Calculated properties

| Compound | Method | Result |
|---|---|---|
| F-43m InSb(110) on C2/m HgCdO2(100) | r²SCAN+rVV10 with HSE06 band edges | VBO (InSb − HgCdO2) 1.93 eV; CBO (InSb − HgCdO2) 0.173 eV |
| trigonal Si3N4(10-10)/orthorhombic CaSnO3(100), lattice match 2 | r²SCAN+rVV10 with HSE06 band edges | VBO (Si3N4 − CaSnO3) 2.50 eV; CBO (Si3N4 − CaSnO3) 4.44 eV |
| P-3m1 SrZn2P2(0001) on F-43m ZnSe(111)A | r²SCAN+rVV10 with HSE06 band edges | VBO (SrZn2P2 − ZnSe) 0.666 eV; CBO (SrZn2P2 − ZnSe) -0.230 eV |
| cubic ZnAl2O4(111)/hexagonal GaN(11-20) | r²SCAN+rVV10 with HSE06 band edges | VBO (ZnAl2O4 − GaN) -0.704 eV; CBO (ZnAl2O4 − GaN) 2.14 eV |
| monoclinic ZnV2O6(10-1)/cubic CaF2(110) | r²SCAN+rVV10 with HSE06 band edges | VBO (ZnV2O6 − CaF2) 2.19 eV; CBO (ZnV2O6 − CaF2) -3.72 eV |
| R-3m Ba3V2O8(01-12) on Pnma SrHfO3(001) | r²SCAN+rVV10 with HSE06 band edges | VBO (Ba3V2O8 − SrHfO3) -0.406 eV; CBO (Ba3V2O8 − SrHfO3) -0.806 eV |
| cubic NaCl(110)/orthorhombic YScO3(100) | r²SCAN+rVV10 with HSE06 band edges | VBO (NaCl − YScO3) -1.44 eV; CBO (NaCl − YScO3) -1.05 eV |
| cubic SiGe(110)/rhombohedral NaYS2(10-14) | r²SCAN+rVV10 with HSE06 band edges | VBO (SiGe − NaYS2) 2.46 eV; CBO (SiGe − NaYS2) 0.285 eV |
| cubic Xe(111)/rhombohedral GeSb2Te4(0001) | r²SCAN+rVV10 with HSE06 band edges | VBO (Xe − GeSb2Te4) -3.44 eV; CBO (Xe − GeSb2Te4) 3.30 eV |
| orthorhombic Sb2S3(100)/orthorhombic YCrO3(001) | r²SCAN+rVV10 with HSE06 band edges | VBO (Sb2S3 − YCrO3) 0.541 eV; CBO (Sb2S3 − YCrO3) -2.11 eV |
| cubic CaS(100)/orthorhombic Ba3P4(110) | r²SCAN+rVV10 with HSE06 band edges | VBO (CaS − Ba3P4) -1.92 eV; CBO (CaS − Ba3P4) 0.409 eV |
| tetragonal GeO2(100)/tetragonal ZrO2(100) | r²SCAN+rVV10 with HSE06 band edges | VBO (GeO2 − ZrO2) -0.0520 eV; CBO (GeO2 − ZrO2) -1.99 eV |
| cubic Xe(100)/orthorhombic SiB3(010), lattice match 4 | r²SCAN+rVV10 with HSE06 band edges | VBO (Xe − SiB3) -2.07 eV; CBO (Xe − SiB3) 2.71 eV |
| orthorhombic SrSnO3(010)/cubic LiH(100) | r²SCAN+rVV10 with HSE06 band edges | VBO (SrSnO3 − LiH) -1.20 eV; CBO (SrSnO3 − LiH) -1.59 eV |
| hexagonal BaAgSb(10-12)/tetragonal SnO2(100) | r²SCAN+rVV10 with HSE06 band edges | VBO (BaAgSb − SnO2) 3.73 eV; CBO (BaAgSb − SnO2) 1.23 eV |
| rhombohedral NaBiO3(0001)/cubic NaCl(100) | r²SCAN+rVV10 with HSE06 band edges | VBO (NaBiO3 − NaCl) -0.0766 eV; CBO (NaBiO3 − NaCl) -4.13 eV |